At the r2SCAN level, Fe hopping between interstitial positions in Ti5Si3 (pentatitanium trisilicide) in P6_3/mcm, no. 193 shows a μ(Fe) in the lowest-energy state of 0 μ_B, a relaxation volume in the lowest-energy state of 9.5 Å3, a nearest iron-titanium separation in the lowest-energy state of 2.06 angstrom and a nearest iron-silicon separation in the lowest-energy state of 2.67 angstrom.
According to HSE06 on r²SCAN geometries, a Zn atom (bonded to 4 O; 3.97 Å from the defect) at an O vacancy (charge 0; the missing O was bonded to 1 Ga and 2 Zn; nearest metals Zn at 1.6 Å, Zn at 1.6 Å, Ga at 1.6 Å, Zn at 3.3 Å and Zn at 3.4 Å) in amorphous Ga-Zn oxide (Ga:Zn = 1:2) (remark: such values missed their lab check; a learned potential made the glass) has a ⁶⁷Zn quadrupole coupling constant (C_Q) of -28.9 MHz.
At the RPBE//r²SCAN+rVV10 level, the reaction N-H* + In(acac)3 → N-In(acac)2* + Hacac (first ligand exchange) on β-Si3N4(0001) with NH2 at 6.0 × 10¹⁴ cm⁻² and NH at 6.0 × 10¹⁴ cm⁻² (1.50 nm² cell) (remark: r2SCAN+rVV10 missed its lab check on barriers; a higher saddle may lie on the way; no saddle was found) shows a barrier height ΔE‡ referenced to the adsorbed reactant state of 0.38 eV and an overall activation energy (maximum energy increase from any state to any later state, including desorption) of 2.23 eV.
At the HSE06 ΔSCF on r²SCAN+rVV10 geometries level, an Al atom (in C4H10Al; bonded to 2 C, and to 2 O of the surface) of the adsorbed product of the step O-H* + AlEt3 → O-AlEt2* + C2H6 on amorphous Ta2O5 with 4.7 OH per nm² (coverage 0.79 per nm²) (remark: its lab check passed, but had no case like this; one small patch, and a learned potential made the glass; the surface is metastable, as it has a lower form; its calibration, in a metal, may not carry over; the product may have lower forms) shows an Al 2p3/2 core-level binding energy (CLBE, from the surface's pre-adsorption vacuum level, aligned to one measured peak) of 76.99 eV.